Calculated properties

compound, system, method, remark, result
gas-phase reaction SiH3Me + H2O → SiH3(OH) + CH4, -, transition-state theory on ωB97M-V//PBE0-D3(BJ), not checked against measurements; the barrier from the reactants' complex may be much higher, log10 of the effective first-order rate constant in s⁻¹ for 100 Pa of coreactant at 200 °C -17.8; log10 of the effective first-order rate constant in s⁻¹ for 100 Pa of coreactant at 300 °C -14.2; log10 of the effective first-order rate constant in s⁻¹ for 100 Pa of coreactant at 400 °C -11.6
gas-phase reaction VEt4 + H2O → VEt3(OH) + C2H6, -, transition-state theory on ωB97M(2)//PBE0-D3(BJ), not checked against measurements; the barrier from the reactants' complex may be much higher, log10 of the effective first-order rate constant in s⁻¹ for 100 Pa of coreactant at 200 °C -1.7; log10 of the effective first-order rate constant in s⁻¹ for 100 Pa of coreactant at 300 °C -1.0; log10 of the effective first-order rate constant in s⁻¹ for 100 Pa of coreactant at 400 °C -0.5
gas-phase reaction Sn(NMe2)4 + NH3 → Sn(NH2)(NMe2)3 + HNMe2, -, transition-state theory on PBE0-D3(BJ), not checked against measurements; the barrier from the reactants' complex may be much higher, log10 of the effective first-order rate constant in s⁻¹ for 100 Pa of coreactant at 200 °C -0.6; log10 of the effective first-order rate constant in s⁻¹ for 100 Pa of coreactant at 300 °C 0.1; log10 of the effective first-order rate constant in s⁻¹ for 100 Pa of coreactant at 400 °C 0.5
gas-phase reaction Sn(hfac)2 + H2O → Sn(OH)(hfac) + Hhfac, hfac: hexafluoroacetylacetonato, transition-state theory on ωB97M-V//PBE0-D3(BJ), not checked against measurements; the saddle lies below the separated products; the barrier from the reactants' complex may be much higher, log10 of the effective first-order rate constant in s⁻¹ for 100 Pa of coreactant at 200 °C -2.2; log10 of the effective first-order rate constant in s⁻¹ for 100 Pa of coreactant at 300 °C -1.5; log10 of the effective first-order rate constant in s⁻¹ for 100 Pa of coreactant at 400 °C -0.9
gas-phase reaction SeI2 + H2O → SeI(OH) + HI, -, transition-state theory on CCSD(T)//PBE0-D3(BJ), not checked against measurements; the barrier from the reactants' complex may be much higher, log10 of the effective first-order rate constant in s⁻¹ for 100 Pa of coreactant at 200 °C -12.4; log10 of the effective first-order rate constant in s⁻¹ for 100 Pa of coreactant at 300 °C -9.8; log10 of the effective first-order rate constant in s⁻¹ for 100 Pa of coreactant at 400 °C -7.9
gas-phase reaction Sc(OMe)3 + H2O → Sc(OH)(OMe)2 + MeOH, -, transition-state theory on PBE0-D3(BJ), not checked against measurements; the saddle lies below the separated products; the reactants first form a complex; the barrier from the reactants' complex may be much higher, log10 of the effective first-order rate constant in s⁻¹ for 100 Pa of coreactant at 200 °C 6.8
the gas-phase reaction SiMe3(NMe2) + H2O → SiMe3(OH) + HNMe2, -, transition-state theory on ωB97M-V//PBE0-D3(BJ), not checked against measurements; the barrier from the reactants' complex may be much higher, log10 of the effective first-order rate constant in s⁻¹ for 100 Pa of coreactant at 200 °C -7.2; log10 of the effective first-order rate constant in s⁻¹ for 100 Pa of coreactant at 300 °C -5.6; log10 of the effective first-order rate constant in s⁻¹ for 100 Pa of coreactant at 400 °C -4.5
the gas-phase reaction SiH3(NsBu2) + HF → SiH2F(NsBu2) + H2, -, transition-state theory on PBE0-D3(BJ), not checked against measurements; the barrier from the reactants' complex may be much higher, log10 of the effective first-order rate constant in s⁻¹ for 100 Pa of coreactant at 200 °C -9.0; log10 of the effective first-order rate constant in s⁻¹ for 100 Pa of coreactant at 300 °C -7.1; log10 of the effective first-order rate constant in s⁻¹ for 100 Pa of coreactant at 400 °C -5.6
gas-phase reaction CrO2Cl2 + HF → CrO2FCl + HCl, -, transition-state theory on CCSD(T)//PBE0-D3(BJ), not checked against measurements; the program warned about an electronic state; the barrier from the reactants' complex may be much higher, log10 of the effective first-order rate constant in s⁻¹ for 100 Pa of coreactant at 200 °C -5.3; log10 of the effective first-order rate constant in s⁻¹ for 100 Pa of coreactant at 300 °C -3.9; log10 of the effective first-order rate constant in s⁻¹ for 100 Pa of coreactant at 400 °C -2.9
the gas-phase reaction Y(EtCp)3 + NH3 → Y(EtCp)2(NH2) + EtCpH, -, transition-state theory on PBE0-D3(BJ), not checked against measurements; the saddle lies below the separated products; the barrier from the reactants' complex may be much higher, log10 of the effective first-order rate constant in s⁻¹ for 100 Pa of coreactant at 200 °C -3.6; log10 of the effective first-order rate constant in s⁻¹ for 100 Pa of coreactant at 300 °C -2.6; log10 of the effective first-order rate constant in s⁻¹ for 100 Pa of coreactant at 400 °C -1.9
gas-phase reaction TiCp2Cl2 + H2O → TiCpCl2(OH) + CpH, -, transition-state theory on ωB97M(2)//PBE0-D3(BJ), not checked against measurements; the barrier from the reactants' complex may be much higher, log10 of the effective first-order rate constant in s⁻¹ for 100 Pa of coreactant at 200 °C -10.2; log10 of the effective first-order rate constant in s⁻¹ for 100 Pa of coreactant at 300 °C -7.9; log10 of the effective first-order rate constant in s⁻¹ for 100 Pa of coreactant at 400 °C -6.3
gas-phase reaction Co(MeCp)2 + HF → Co(MeCp)F + MeCpH, -, transition-state theory on CCSD(T)//PBE0-D3(BJ), not checked against measurements; the saddle lies below the separated products; a ground state's spin is unsure; a large T1 diagnostic; the products need a change of spin; the barrier from the reactants' complex may be much higher, log10 of the effective first-order rate constant in s⁻¹ for 100 Pa of coreactant at 200 °C -10.1; log10 of the effective first-order rate constant in s⁻¹ for 100 Pa of coreactant at 300 °C -7.8; log10 of the effective first-order rate constant in s⁻¹ for 100 Pa of coreactant at 400 °C -6.2